Simulation summary

According to scalar-relativistic PBE0, a pair of neutral V and Y atoms in vacuum (pair energy minus the sum of the isolated-atom energies, lowest state found) (remark: not checked against measurements) has an interaction energy (2 Å apart) of -0.302 eV and an interaction energy (2.2 Å apart) of -0.738 eV.